Calculated properties

| compound | space group | case | functional | result |
|---|---|---|---|---|
| Hf3ZrSe8 | P-42m | - | HSE06@PBE | computed minimum direct energy gap 1.265 eV |
| tetragonal CaSrSn2O6 | P4/mmm, tetragonal | 12 GPa | rigid-ion Morse (force field) | V/N 12.4 Å^3/atom |